DFT results

The band of the O-H stretch of OH bonded to Si (2 modes per cell) at the reacting site before the step O-H* + SiMe3(NEt2) → O-SiMe2(NEt2)* + CH4 on OH-terminated amorphous SiO₂ (4.1 OH nm⁻²) (1.5 nm² cell) was studied in rev-vdW-DF2 (remark: not checked against measurements; one small patch, and a learned potential made the glass), where its infrared intensity (per cell, field normal to the surface) equals 60 km/mol.